Computed values

1. aqueous conversion of [RuO2(OH)(H2O)2]⁺ (trigonal bipyramidal, singlet) to [RuO2(OH)(H2O)2]⁺ (trigonal bipyramidal, triplet): LC-ωPBE-D3(BJ)/SMD//B3LYP-D4 with no outer waters (remark: not checked against measurements; a closed shell was kept, though an open one is lower) ΔG⦵ at 25 °C -14.8 kJ mol⁻¹
2. aqueous conversion of [Mo(OH)3(H2O)3]⁺ (distorted octahedral, triplet) to [MoO(OH)(H2O)4]⁺ (octahedral, singlet), water gained or lost referenced to the liquid: ωB97M-V/SMD//B3LYP-D4 with no outer waters (remark: not checked against measurements) ΔG⦵ at 25 °C 3.2 kJ mol⁻¹
3. the aqueous conversion of [WO(C6H6O7)(OH)2] (distorted octahedral, singlet, ligand bound by 1 alcohol O and 2 carboxyl O, protonated at carboxyl O ×2) to [WO(C6H6O7)(OH)2(H2O)] (octahedral, singlet, ligand bound by 1 alcohol O and 1 carboxyl O, protonated at carboxyl O ×2), balanced by liquid water; ligand, in any protonation state: citrate: ωB97M-V/SMD//B3LYP-D4 with no outer waters (remark: not checked against measurements) ΔG⦵ at 25 °C 24.3 kJ mol⁻¹
4. aqueous conversion of [Ce(NH2OH)(H2O)7]³⁺ (square antiprismatic, doublet, ligand bound by 1 O on N, protonated at amine N) to [Ce(NH2OH)(H2O)8]³⁺ (capped square antiprismatic, doublet, ligand bound by 1 O on N, protonated at amine N), balanced by liquid water; ligand, in any protonation state: hydroxylamine: ωB97M-V/SMD//B3LYP-D4 with 12 explicit outer waters and a learned potential's vibrations (remark: not checked against measurements; unsure by about 10 kJ/mol) ΔG⦵ at 25 °C 10.0 kJ mol⁻¹
5. the aqueous conversion of [Ba(C3H2O4)(H2O)6] (distorted dodecahedral, singlet, ligand bound by 2 carboxyl O) to [Ba(C3H2O4)(H2O)7] (square antiprismatic, singlet, ligand bound by 1 carboxyl O), balanced by liquid water; ligand, in any protonation state: malonate: LC-ωPBE-D3(BJ)/SMD//B3LYP-D4 with no outer waters (remark: not checked against measurements) ΔG⦵ at 25 °C 8.7 kJ mol⁻¹
6. the aqueous conversion of [Fe(C6H4O2)(H2O)4] (octahedral, quintet, ligand bound by 2 phenolic O) to [Fe(C6H4O2)(H2O)3] (trigonal bipyramidal, quintet, ligand bound by 2 phenolic O), balanced by liquid water; ligand, in any protonation state: catecholate: LC-ωPBE-D3(BJ)/SMD//B3LYP-D4 with no outer waters (remark: not checked against measurements) ΔG⦵ at 25 °C -1.7 kJ mol⁻¹
7. aqueous conversion of [VO2(C3H2O4)(H2O)]⁻ (trigonal bipyramidal, singlet, ligand bound by 2 carboxyl O) to [VO2(C3H2O4)(H2O)2]⁻ (octahedral, singlet, ligand bound by 2 carboxyl O), balanced by liquid water; ligand, in any protonation state: malonate: ωB97M-V/SMD//B3LYP-D4 with 12 explicit outer waters and a learned potential's vibrations (remark: not checked against measurements; unsure by about 10 kJ/mol) ΔG⦵ at 25 °C 17.0 kJ mol⁻¹
8. the aqueous conversion of [TaO(NH3)(OH)3(H2O)] (distorted octahedral, singlet) to [Ta(NH3)(OH)5] (octahedral, singlet), balanced by liquid water: ωB97M-V/SMD//B3LYP-D4 with no outer waters (remark: not checked against measurements) ΔG⦵ at 25 °C -7.3 kJ mol⁻¹
9. the aqueous conversion of [Ru(C2H4NO2)(H2O)4]⁺ (octahedral, singlet, ligand bound by 1 amine N and 1 carboxyl O) to [Ru(C2H4NO2)(H2O)5]⁺ (octahedral, singlet, ligand bound by 1 amine N), balanced by liquid water; ligand, in any protonation state: glycinate: ωB97M-V/SMD//B3LYP-D4 with no outer waters (remark: not checked against measurements) ΔG⦵ at 25 °C 35.7 kJ mol⁻¹
10. aqueous conversion of [Pb(NH2OH)(OH)(H2O)4]⁺ (distorted pentagonal pyramidal, singlet, ligand bound by 1 amine N, protonated at O on N) to [Pb(NH2OH)(OH)(H2O)2]⁺ (seesaw, singlet, ligand bound by 1 amine N, protonated at O on N), balanced by liquid water; ligand, in any protonation state: hydroxylamine: LC-ωPBE-D3(BJ)/SMD//B3LYP-D4 with no outer waters (remark: not checked against measurements) ΔG⦵ at 25 °C -30.7 kJ mol⁻¹
11. aqueous conversion of [Fe(NO2)(H2O)5]²⁺ (pentagonal bipyramidal, sextet, ligand bound by 2 O) to [Fe(NO2)(H2O)5]²⁺ (octahedral, sextet, ligand bound by 1 N), ligand, in any protonation state: nitrite: ωB97M-V/SMD//B3LYP-D4 with no outer waters (remark: not checked against measurements) ΔG⦵ at 25 °C 21.2 kJ mol⁻¹
12. aqueous conversion of [Cd(C3H2O4)(H2O)6] (distorted capped trigonal prismatic, singlet, ligand bound by 1 carboxyl O) to [Cd(C3H2O4)(H2O)3] (trigonal bipyramidal, singlet, ligand bound by 2 carboxyl O), balanced by liquid water; ligand, in any protonation state: malonate: LC-ωPBE-D3(BJ)/SMD//B3LYP-D4 with no outer waters (remark: not checked against measurements) ΔG⦵ at 25 °C -31.5 kJ mol⁻¹
13. aqueous conversion of [Ce(NO3)(H2O)8]²⁺ (capped square antiprismatic, doublet, ligand bound by 1 O) to [Ce(NO3)(H2O)7]²⁺ (capped square antiprismatic, doublet, ligand bound by 2 O), balanced by liquid water; ligand, in any protonation state: nitrate: LC-ωPBE-D3(BJ)/SMD//B3LYP-D4 with no outer waters (remark: not checked against measurements) ΔG⦵ at 25 °C -17.1 kJ mol⁻¹
14. aqueous conversion of [Ni(H3SiO4)2(H2O)4] (octahedral, triplet, ligand bound by 1 O and 1 OH, protonated at O ×5 and coordinated O) to [Ni(H3SiO4)2(H2O)3] (square pyramidal, triplet, ligand bound by 2 O, protonated at O ×6), balanced by liquid water; ligand, in any protonation state: silicate: PBE0-D3(BJ)/SMD//B3LYP-D4 with no outer waters (remark: not checked against measurements) ΔG⦵ at 25 °C 10.7 kJ mol⁻¹
15. aqueous conversion of [Ru(HO2)2(OH)2(H2O)2] (octahedral, triplet, ligand bound by 2 O, protonated at O ×2) to [Ru(HO2)(O2)(OH)(H2O)2] (trigonal bipyramidal, singlet, ligand bound by 2 O, protonated at O), balanced by liquid water; ligand, in any protonation state: peroxide: PBE0-D3(BJ)/SMD//B3LYP-D4 with no outer waters (remark: not checked against measurements) ΔG⦵ at 25 °C 7.7 kJ mol⁻¹
16. aqueous conversion of [Al(C3H6NO3)(H2O)4]²⁺ (octahedral, singlet, ligand bound by 1 amine N and 1 carboxyl O, protonated at alcohol O) to [Al(C3H7NO3)(OH)(H2O)4]²⁺ (octahedral, singlet, ligand bound by 1 carboxyl O, protonated at alcohol O and amine N), balanced by liquid water; ligand, in any protonation state: L-serinate: ωB97M-V/SMD//B3LYP-D4 with no outer waters (remark: not checked against measurements) ΔG⦵ at 25 °C 7.5 kJ mol⁻¹